Calculated properties

Q: What does r²SCAN+rVV10 give for initially bare Rh(100), after adsorbing 7.0 Br per nm² (1.15 nm² cell) (remark: from a provisional projection; its electronic state is in doubt; r2SCAN+rVV10's magnetism here may be an artefact)?
A: The mean ICOHP of the intact back bonds to Rh before the modification (surface Rh bonded to 2 Br of the added atoms) is -1.33 eV and the mean ICOHP of the intact back bonds to Rh after the modification (surface Rh bonded to 2 Br of the added atoms) is -1.20 eV.